Within PBEsol on HSE06 geometries, a niobium substitutional on hafnium paired with an oxygen vacancy (NbHf–VO) in monoclinic hafnia (charge -1, spin 1, on the O site with 4 Hf at a mean 2.20 Å, about C1 symmetry, nucleus: Nb with 6 O at 2.12 to 2.26 Å, part of the defect and with the most spin) (remark: transition-metal guests' couplings missed their lab check; the orbital term is left out, and may be large) is found to have an anisotropic hyperfine constant b of ⁹³Nb (A∥ = a + 2b) of 22.4 MHz.

a wurtzite GaN (10-10) slab model (space group P63mc, 6 cation layers, no substrate) (2×1 lateral cell (33 Å²), no adsorbates, 1 substitutional Al at Ga sites, dopants in cation layer 1 from the surface) was studied in r2SCAN+rVV10 (remark: not checked against measurements), where its mean effective co-ordination number of aluminum equals 3.9, its average bond length d_avg at the Al site equals 1.873 Å, its avg. Al partial charge (Bader) equals 2.42 e and its mean change in the vectors of bonds distant from the dopant sites equals 0.00 Å.

Within r2SCAN+rVV10, the etch step (*N)2(*NH)Si(OH) + HF(g) + HF(g) → (*N)(*NH)SiF(OH) + *NH + HF(g) (HF breaking the Si-N back bond (to *N), with a second HF as the proton's relay) on β-Si3N4(0001) (OH: 6.0 nm⁻², NH: 6.0 nm⁻²) (supercell cross-section 1.50 nm²) (remark: the surface is metastable, as it has a lower form) is found to have a Δμ per cell along the outward normal (final minus initial surface, any gaseous product removed) of 0.18 e Å.

A chlorine substitutional on oxygen paired with a gallium substitutional on zirconium (ClO–GaZr) in monoclinic zirconium dioxide [P21/c, monoclinic] (-2 charge state, on the oxygen site with 3 zirconium neighbors between 2.05 and 2.16 Å) was studied in r2SCAN (remark: such values missed their lab check), where its initial-state O 1s core-level binding energy shift relative to the pristine crystal for an atom 3.4 Å from the defect center (higher value of 2 inequivalent site types at that distance) equals -0.12 eV, its initial-state ΔE_B(O 1s), defective minus perfect crystal, for a single atom 3.5 Å from the defect centre (lower signed value of 2 site types there) equals -0.80 eV, its initial-state O 1s core-level binding energy shift relative to the pristine crystal for an atom 3.5 Å from the defect center (higher value of 2 inequivalent site types at that distance) equals 0.08 eV, its O 1s E_B(defective) − E_B(pristine) in the initial-state picture for an atom 3.8 Å from the defect centre equals -0.27 eV and its O 1s E_B(defective) − E_B(pristine) in the initial-state picture for an atom 3.9 Å from the defect centre equals -0.52 eV.

Within r2SCAN+rVV10, the (110) surface of rock salt (Fm-3m) GaN (at a water chemical potential of -1.0 eV relative to the isolated molecule at 0 K, lowest termination found) (remark: not checked against measurements) is found to have an areal density of H2O of 9.9 H2O per nm².

Within r2SCAN ΔSCF on r2SCAN+rVV10 geometries, an O atom (in C4H13HfO4; bonded to H, C and Hf) of reacted Hf(OMe)4 (turned into C4H13HfO4 (with H from the slab, on O)) on amorphous SiO2 bearing 2.1 trimethylsiloxy (OSiMe3) groups and 2.1 OH per nm² (adsorbate coverage of 0.69 per nm²) (remark: not checked against measurements; one small patch, and a learned potential made the glass; the surface is metastable, as it has a lower form; other products may be lower) is found to have an O 1s core-electron binding energy shift (ΔCEBE) relative to O bonded to both C and Hf in gas-phase tetramethoxyhafnium of 1.58 eV, an initial-state part of the O 1s shift (relative to O bonded to C and Hf in gaseous Hf(OMe)4) of 1.68 eV and a final-state (screening) part of the O 1s shift (relative to O bonded to C and Hf in gaseous Hf(OMe)4) of -0.10 eV.

Within harmonic transition-state theory on rev-vdW-DF2, the elementary step NHNH* + * → NHN* + H* on Ir(100) (remark: this method missed its lab check on barriers) is found to have a log10(k_1/s⁻¹), forward step, T = 200 °C of 2.8, a log10(k_1/s⁻¹), forward step, T = 300 °C of 4.7, a log10(k_1/s⁻¹), forward step, T = 400 °C of 6.0, a log10 of the reverse reaction rate per site in s⁻¹ at unit coverages and 300 °C of 4.1 and a log₁₀ of the surface reaction probability per collision from the gas phase at 300 °C of 0.0.

rhodium silicide [P213, cubic] (B20 structure, (001)[110] slip system sheared, remaining stresses relaxed) was studied in r2SCAN, where its lowest zone-center optical phonon frequency at 20.1% shear strain (negative if imaginary) equals 2.24 THz.

Within r2SCAN+rVV10, the band of the twist of SiH2 bonded to Cl and Ge (one mode per cell) at the reacting site after the step SiH2Cl2(g) → SiH2Cl* + Cl* (at neighbouring atoms of two dimers in one row (bare Ge and bare Ge)) on (001) face of silicon (2×1 structure, rest of the surface covered with H) (supercell cross-section 2.4 nm²) (remark: not checked against measurements; the product may have lower forms) is found to have an out-of-plane IR intensity per cell of 4.9 km/mol.

Within BEEF-vdW on rev-vdW-DF2 geometries, an ordered monolayer of the aminosilane C15H35NOSi (O-H* + R-SiMe2(NMe2) → O-SiMe2R* + HNMe2, R = 11-hydroxyundecyl) on hydroxyl-terminated α-Al2O3(0001) (bridging OH, 15.3 nm⁻²) (remark: not checked against measurements; a small difference, which magnifies errors) is found to have a ΔE per added molecule (2.04 → 2.56 molecules/nm², ΔE < 0 favorable) of -0.4 eV and a ΔE per added molecule (2.56 → 3.41 molecules/nm², ΔE < 0 favorable) of 4.3 eV.

Within harmonic transition-state theory on rev-vdW-DF2, the reaction Pt(CH2CHCH2)2* + H* → Pt(CH2CHCH2)* + CH3CHCH2* on Pt(111) (remark: this method missed its lab check on barriers; the saddle is only one stage's, and another may be higher; DFT didn't follow the whole path) is found to have a log10 of the forward rate constant in s⁻¹ at 200 °C, per site at unit coverages of 2.6, a log10 of the forward rate constant in s⁻¹ at 300 °C, per site at unit coverages of 4.6, a log10 of the forward rate constant in s⁻¹ at 400 °C, per site at unit coverages of 6.0 and a log10 of the reverse reaction rate per site in s⁻¹ at unit coverages and 300 °C of 4.2.

The reaction Sn* + 4 F* + 3 CH3OH(g) → Sn vacancy + SnF(OCH3)3(g) + 3 HF(g) at a top Sn atom (originally bonded to 6 F) on SnF4 surface with (001) orientation (1.65 nm^2 surface supercell) was studied in ωB97M-V//r2SCAN+rVV10 (remark: r2SCAN+rVV10 missed its lab check on which materials etch), where its overall ΔE per removed atom equals 5.09 eV.

Within binary-encounter-Bethe (BEB) theory on Hartree-Fock orbitals with an ωB97M-V threshold, gaseous MgCp(OSiMe3) (name: (cyclopentadienyl)(trimethylsiloxo)magnesium) (remark: not checked against measurements) is found to have a total ionisation cross section σ_ion for 70 eV electrons of 26.1 Å², a total ionisation cross section σ_ion for 100 eV electrons of 25.3 Å², a total ionisation cross section σ_ion for 200 eV electrons of 19.9 Å², a total ionisation cross section σ_ion for 500 eV electrons of 11.6 Å² and a total ionisation cross section σ_ion for 1000 eV electrons of 7.01 Å².

Within r2SCAN, a nickel substitutional on tin (NiSn) in inverse spinel zinc orthostannate [P4122, tetragonal] is found to have a distance between Ni and its nearest neighbor O in the 0 charge state of 1.90 Å, a distance of the Ni atom from the lattice site, charge 0 of 0.07 Å, a distance between Ni and its nearest neighbor O in the -1 charge state of 1.91 Å, a distance of the Ni atom from the lattice site, charge -1 of 0.05 Å, a distance between Ni and its nearest neighbor O in the -2 charge state of 2.05 Å and a distance of the Ni atom from the lattice site, charge -2 of 0.02 Å.

bond-breaking attack by aqueous H2O2, whose O–O bond stays intact, on the Y–O bond of the Y-silicate model cluster Y(OH)2(H2O)–OSi(OH)3 (extra explicit waters: 3, etchant: 1 M, path: new group binds to the metal first) was studied in LC-ωPBE-D3(BJ)/SMD//B3LYP-D4 (remark: this method missed its lab check; includes the metal's uptake of water; the metal may hold too few waters; forms with a further bridge, which can be much lower, were left out), where its relative Gibbs energy of TS1 (Y-O bond forming and H transfer, 25 °C, separated reactants taken as zero) equals -26.1 kJ/mol, its ΔG(INT) relative to isolated reactants (bond unbroken, new metal-bound group other than H₂O, T = 25 °C) equals -53.4 kJ/mol, its Gibbs energy at 25 °C of the second transition state, where the yttrium–oxygen bond breaks, referenced to infinitely separated reactants equals -18.2 kJ/mol and its relative Gibbs energy of the post-reaction complex (25 °C, separated reactants as zero) equals -31.6 kJ/mol.

The reaction Sc(DME)* + 3 F* → Sc vacancy + ScF3(DME)(g) (DME = 1,2-dimethoxyethane) at a top Sc atom (originally bonded to 5 F) on ScF3(100) at its fivefold site (1.62 nm² cell) was studied in rev-vdW-DF2//r2SCAN+rVV10 (remark: not checked against measurements; includes a rearrangement of the surface; the vacancy's form may be peculiar to r2SCAN+rVV10), where its energy to desorb the etch product equals 5.05 eV.

Within r2SCAN, an H atom (of a hydroxyl; nearest O at 0.991 and 1.80 Å; its O has Zn at 1.96 Å (which has 4 O), Ga at 2.15 Å (5 O), In at 2.31 Å (5 O)) at interstitial H (charge -1; as a hydroxyl; nearest metals Ga at 2.4 Å, In at 2.5 Å, Ga at 2.5 Å, Zn at 2.6 Å and Zn at 2.6 Å) in amorphous In-Ga-Zn oxide (In:Ga:Zn = 5:1:6) (remark: such values missed their lab check, which had only other elements; a learned potential made the glass; it may ionize in a larger cell; metals trap two of the electrons, and in HSE06 such forms are almost never as stable as charge +1; includes a lasting rearrangement of the glass) is found to have a ²H quadrupolar coupling constant (C_Q) of 0.218 MHz and a quadrupolar asymmetry parameter η_Q of 0.04.

Within rev-vdW-DF2, Co(acac)2 adsorbed on Si-terminated CoSi2(111) precovered with 8.1 H per nm² (1.49 nm² cell, acac: acetylacetonate) (remark: this method missed its lab check on clean surfaces; the layer has a lower arrangement that the search missed) is found to have an adsorbate binding energy (negative = attractive) of -2.05 eV.

A Zn atom (neighbours O at 1.97, 2.03 and 2.05 Å; H at 1.62 Å; nearest metal Zn at 2.77 Å; 1.62 Å from the defect) at an O vacancy with one H 2.2 Å away (charge -1; as H on metal; the missing O was bonded to 2 Ga and 1 Zn; the metals nearest to the vacant site are Ga at 1.6 Å, Ga at 1.6 Å, Zn at 2.1 Å, Ga at 3.2 Å and Zn at 3.4 Å) in a-InGaZnO4 model prepared by cooling at 3 K/ps was studied in HSE06 on r2SCAN geometries (remark: such values missed their lab check; a learned potential made the glass; metals trap two of the electrons, and in HSE06 such forms are almost never as stable as charge +1), where its ⁶⁷Zn quadrupole coupling C_Q (eQV_zz/h) equals -23.1 MHz and its quadrupolar asymmetry parameter η_Q equals 0.67.

Within r2SCAN ΔSCF on r2SCAN+rVV10 geometries, an N atom (in H6NSi2; bonded to 2 Si, and to Si of the surface) of reacted trisilylamine (split into SiH3 (on Ge) and H6NSi2 (on Si)) on bare Si0.5Ge0.5(100), with buckled dimers (p(2×2)) (coverage 0.82 per nm²) (remark: not checked against measurements; one random arrangement of the alloy; other products may be lower) is found to have a N 1s binding energy shift relative to N bonded to 3 Si in gas-phase SiH3(NSi2H6) of -1.51 eV, a N 1s binding-energy shift excluding final-state relaxation, relative to N coordinated to 3 Si in gaseous SiH3(NSi2H6) of 0.48 eV and a final-state relaxation contribution to the N 1s chemical shift from nitrogen bonded to 3 silicon atoms in the free SiH3(NSi2H6) molecule of -1.99 eV.

Within DD-PBE0 on HSE06 geometries, an iron substitutional on gallium paired with a zinc substitutional on gallium (FeGa–ZnGa) in monoclinic gallium(III) oxide (charge +1, spin 3/2, on the Ga site with 4 O at a mean 1.84 Å and the Ga site with 6 O at a mean 2.00 Å, about C1 symmetry, nucleus: Ga with 6 O at 1.91 to 2.16 Å, 3.09 Å from the atom with the most spin) (remark: the ground state is unsure; the isotropic part lacks core polarization) is found to have an isotropic hf interaction constant a of ⁶⁹Ga of 9.14 MHz and a dipolar hyperfine coupling T(⁶⁹Ga) (A∥ = A_iso + 2T) of 1.56 MHz.

Within r2SCAN, Be_Ga at the As core of the perfect 60° dislocation in gallium(III) arsenide [F-43m, cubic] (Burgers vector 1/2⟨110⟩, line along ⟨110⟩, glide plane (111), core structure: glide set, with a 5/7 ring and a single period, one defect per 16.0 Å of line) (remark: this method missed its lab check in Si; includes the potential of a charged line, which depends on the cell) is found to have a binding energy to the dislocation in charge state -1 (positive = attractive) of 0.06 eV.

Within r2SCAN on HSE06 geometries, a titanium substitutional on magnesium paired with a magnesium vacancy (TiMg–VMg) in magnesia (charge +2, spin 1, about C2v symmetry, nucleus: O with 5 Mg at 2.13 to 2.24 Å, with the most spin, mean of 2 alike) (remark: HSE06, which gave the structure, may spread the hole too far; in a test radical the isotropic part was over 25% off the all-electron value) is found to have an isotropic hyperfine parameter a for ¹⁷O of -37.6 MHz and a uniaxial hyperfine constant b of the oxygen-17 nucleus (A∥ = a + 2b) of -44.3 MHz.

Within harmonic transition-state theory on rev-vdW-DF2, the reaction MoCl4* → MoCl3* + Cl* on Si-terminated Mo3Si(110) precovered with 3.7 N(CH3)2 per nm² (1.35 nm² cell) (remark: this method missed its lab check on clean surfaces' barriers; the layer rearranges into a higher form than its reference, and a lower one may exist; the search may have missed a lower arrangement of the layer; may be too fast, as any rise to the separated fragments isn't counted) is found to have a log10(k_1/s⁻¹), forward step, T = 200 °C of 7.5, a log10(k_1/s⁻¹), forward step, T = 300 °C of 8.5, a log10(k_1/s⁻¹), forward step, T = 400 °C of 9.2 and a log10 of the reactive sticking coefficient at 300 °C, neglecting site blocking by the layer of 0.0.